With DFT-PBEsol, we obtain for ordered PbHf0.25Zr0.75O3 (I4mm, no. 107) (remark: doubtful: the cell and its end members may not have kept one structure) a mixing enthalpy with respect to P4mm PbHfO3 and P4mm PbZrO3 of 0.561 meV/atom. With SevenNet-0 (machine-learned potential), we obtain for ordered PbHf0.5Zr0.5O3 (P4mm, no. 99) a mixing enthalpy with respect to P4mm PbHfO3 and P4mm PbZrO3 of 0.772 meV/atom.